Crystal, Symmetry, Functional, Remark, Mixing enthalpy with respect to P1 Na₃Cu₃P₂S₈ and P1 Na₃Cu₃P₂Se₈ [meV atom⁻¹]
Na₃Cu₃P₂Se₂S₆, P1, hybrid DFT (HSE06), doubtful: it includes the strain energy of another functional's geometry, 2.844
Na3Cu3P2Se4S4, P1, PBEsol+D3, doubtful: it includes the strain energy of another functional's geometry, 0.930